* Zn-doped AlP (F-43m, 7.6×10²⁰ cm⁻³, 3.12% of Al sites substituted), periodic charge-neutral doping, pristine r2SCAN lattice constants, SOC not included: HSE06 on r2SCAN geometries (remark: this method missed its lab check) calculated doping-induced band gap change between the host-like band edges -0.073 eV